DFT results

At the DFT-PBEsol level, Pb4S2SeTe (#166) shows an elastic tensor component C33 of 76.25 GPa, an elastic tensor component C44 of 48.20 GPa, a VRH Poisson's ratio of 0.264, a longitudinal wave velocity of the polycrystalline aggregate of 3.413 km/s, an isotropic aggregate VS of 1.932 km/s and a θD from the mean sound velocity of 210.3 K.
According to HSE12s, a 2D sheet of diphosphorus trisulfide (#31) (1L nanosheet) has a CBM depth below vacuum of 3.23 eV.
At the hybrid DFT (HSE06) level, TaNbMo10 (#12) shows an electronic density of states near the Fermi level (within about 0.4 eV) of 0.425 states/eV per atom and a mixing energy relative to TaMo5 and NbMo5 in the P-3m1 structure of -0.012 meV per atom.
At the hybrid DFT (HSE06) level, a substitutional Y impurity at the La site (18-fold site) in LaCo4B (#191) (site fraction 1/6) (remark: doubtful: the cell isn't fully relaxed) shows an electronic density of states near the Fermi level (within about 0.4 eV) of 0.344 states/eV per atom, a spin polarization near the Fermi level of -6.51 %, a total spin magnetic moment of the cell of 37.78 Bohr magnetons and a maximum site-projected spin moment of 2.030 Bohr magnetons.
According to HSEsol, the (100) facet of silver zinc phosphate (#82) (12.8-Å-thick slab) has a computed direct band gap of 3.781 eV.
According to r²SCAN+rVV10, a neutral Ni-on-Cr antisite in Ag2NiCr2Se6 (C2/m) (33-atom cell) has an electronic density of states near the Fermi level (within about 0.4 eV) of 0.289 states/eV per atom, a spin polarization near the Fermi level of -18.13 %, a total spin magnetic moment of the cell of 1.805 Bohr magnetons and a maximum site-projected spin moment of 2.991 Bohr magnetons.
According to PET-OMat-S (machine-learned potential), Rh substituting for Hg in β-HgS (F-43m) (1 in 16) has a ΔE_sub of 0.97 eV.
At the MACE-MPA-0 (machine-learned potential) level, Sr2RhGa (R3m) (remark: without LO-TO splitting) shows a highest-frequency Γ mode without LO–TO splitting of 194 cm-1.
According to DFT (r2SCAN), YSc6GaN8 (#25) has a cell length a of 4.534 Å, a b-axis length of 4.546 Å and a c of 9.054 Å.
At the hybrid DFT (HSE06) level, the (010) surface of YAsSe (Pnma) (7.7 Å film) shows a computed VBM–CBM gap of 0.68 eV.
At the DFT (r2SCAN) level, PtPd6Cu (P4/mmm) shows a cell length a of 3.876 Å and a c of 7.756 Å.
At the PBEsol+DMFT level, a neutral Ru interstitial in Sr3Zr2RuO9 (P4/mmm) (30-atom cell) shows a maximum long-time d-shell magnetic moment in the paramagnetic phase of 0.951 Bohr magnetons and a largest instantaneous d-shell magnetic moment of 1.613 Bohr magnetons.
According to DFT (r2SCAN), the (10-10) facet of Sr6SiSn2 (#189) (14.9-Å-thick slab) has a surface energy per unit area of 0.63 J/m2.
According to vdW-DF-C09, a substitutional Rh impurity at the Se site (site 1 of 2) in ε-indium(II) selenide (#187) (site fraction 1/16) (remark: doubtful) has a total spin magnetic moment of the cell of 0.447 Bohr magnetons and a maximum site-projected spin moment of 0.042 Bohr magnetons.
At the optB88-vdW level, a neutral Cu vacancy (next to 3 Al, 10 Cu and 1 Ru) in RuNiCu9Al (#156) (supercell of 36 atoms) shows an electronic density of states near the Fermi level (within about 0.4 eV) of 0.650 states/eV per atom.
At the hybrid DFT (HSE06) level, a substitutional Rb impurity at the Ba site (site 2 of 2) in 9R-barium ruthenium trioxide (site fraction 1/6) shows a ΔE_sub of 3.48 eV.